Formula; Space group; Theory; Remark; Surface formation energy [J/m²]
(120)-oriented Be₄HgTe₅ surface; #82; r2SCAN; -; 0.3
(110)-oriented HgMgP₄Sn₂ surface; #82; r2SCAN+rVV10; -; 0.8
(112)-oriented BiNd₂ surface; #139; r2SCAN+rVV10; -; 0.9
(010)-oriented P₄SZn₃ surface; #33; r2SCAN; -; 0.4
(110)-oriented TaZn₂ surface; #227; r2SCAN+rVV10; -; 2.4
(10-11)-oriented Ga₂S₃ surface; #166; r2SCAN+rVV10; perhaps lowered by a distortion; 0.4
(11-20)-oriented Al₂RuZr₆ surface; #189; r2SCAN; -; 1.8
(010)-oriented I₃Nb surface; #59; r2SCAN+rVV10; -; 0.1
(0001)-oriented NRe₂W surface; #156; r2SCAN; -; 2.1
(211)-oriented Ca₃Pd₄Y surface; #229; r2SCAN; -; 0.9
(010)-oriented MgNd₂O₆Ti surface; #14; r2SCAN+rVV10; -; 1.6
(310)-oriented spinel Al₂S₄Zn surface; -; r2SCAN; -; 0.7
(110)-oriented BaGeMgN₃Na surface; #12; r2SCAN; -; 0.7
(11-20)-oriented Sc₃Tc₈Zr surface; #156; r2SCAN; -; 2.5
(116)-oriented Tl₃Zr surface; #139; r2SCAN+rVV10; -; 0.8
(110)-oriented BeF₄Fe surface; #63; r2SCAN+rVV10; -; 0.7